Simulation summary

Q: What does DD-RSH-CAM give for a missing Mg atom in Ba4 Mg1 N6 Si2 (space group Fddd, #70)?
A: The transition level above valence band (0/-1) is 1.19 eV, the transition level below conduction band (0/-1) is 1.86 eV, the transition level above valence band (-1/-2) is 1.37 eV and the transition level below conduction band (-1/-2) is 1.68 eV.